Simulation summary

1. polar Pca2₁ phase of Hf0.5Zr0.5O2 with 3.12 cat.% Sr and compensating vacancies on 1.56% of O sites, biaxially strained (+1%) (001) film, single Zr16Hf15SrO63 SQS, coherent polarization reversal, O-crossing path through Pbcm (cation planes traversed): DFT (LDA) (remark: the same calculation in r2SCAN+rVV10 missed its lab check; real films switch at far lower fields) intrinsic coercive field from the path's steepest slope (forward) 16.9 MV/cm, intrinsic coercive field from the path's steepest slope (backward) 16.9 MV/cm
2. polar Pca2₁ phase of HfO2 with 6.25 cat.% Gd and compensating vacancies on 1.56% of O sites, biaxially strained (+2%) (111) film, single Hf30Gd2O63 SQS, coherent polarization reversal, O-crossing path through Pbcm (cation planes traversed): DFT-r2SCAN (remark: the same calculation in r2SCAN+rVV10 missed its lab check; real films switch at far lower fields) intrinsic coercive field from the path's steepest slope (forward) 20.0 MV/cm, intrinsic coercive field from the path's steepest slope (backward) 19.2 MV/cm
3. polar Pca2₁ phase of Hf0.5Zr0.5O2 with 12.5 cat.% Tm and compensating vacancies on 3.12% of O sites, stress-free, one Hf14Zr14Tm4O62 SQS, homogeneous ferroelectric reversal, oxygen shifting across the cation planes via the Pbcm phase: r2SCAN+rVV10 (remark: this method missed its lab check; real films switch at far lower fields) intrinsic coercive field from the path's steepest slope (forward) 22.7 MV/cm, intrinsic coercive field from the path's steepest slope (backward) 30.6 MV/cm
4. wz-AlN:Zn,Sn with 4.17% Zn and 4.17% Sn as percentages of all cation sites, zero stress, single Al44Zn2Sn2N48 SQS, homogeneous polarization switching via the nonpolar h-BN-like phase: DFT (LDA) (remark: the same calculation in r2SCAN+rVV10 missed its lab check; real films switch at far lower fields) intrinsic coercive field from the path's steepest slope (forward) 28.5 MV/cm, intrinsic coercive field from the path's steepest slope (backward) 28.8 MV/cm